First-principles data

With r2SCAN, we obtain for AgZn2InTe4 [I-42m] an energy of the cheapest swap of two unlike atoms of 0.17 eV.

With r2SCAN, we obtain for FeZn₇ [Fm3̄m, cubic] a net magnetic moment of 0.31 μB/atom.

Calculations on GdNiAl₂ [Cmcm, orthorhombic] with r2SCAN yield a net magnetic moment of 1.84 μB/atom.

With linear response in PBEsol, we obtain for TiTeSe [P3m1, trigonal] an electron-phonon coupling λ of 0.37.

Calculations on a (111) slab of In₄GeSe₄ [Pa3̄, cubic] with learned potential, on a structure that it relaxed and DFT didn't yield an adsorption energy of O by a learned potential, on a structure that it relaxed and DFT didn't of 1.79 eV, an adsorption energy of S by a learned potential, on a structure that it relaxed and DFT didn't of 0.48 eV and an adsorption energy of O less that of S by a learned potential, on a structure that it relaxed and DFT didn't of 1.311 eV.

Calculations on a (010) slab of CsGdMo₂O₈ [Pccm, orthorhombic] with r2SCAN yield a surface energy of 0.20 J/m2.

With HSE06 with spin-orbit coupling where it matters, at 300 K, we obtain for MgHgZn₂Se₄ [I4̄2m, tetragonal] a density-of-states mass of the holes in HSE06 of 0.68 mₑ.

With r²SCAN+rVV10, we obtain for Y₃BiS₆ [P2₁/m, monoclinic] a shear modulus of 41 GPa and a Young's modulus of 105 GPa.